First-principles data

| crystal | space group | system | functional | calculated band-gap energy [eV] |
|---|---|---|---|---|
| Al1 Br6 Sc1 | Fm-3m, No. 225 | on the lattice of ScGaBr6 | PBEsol | 1.5 |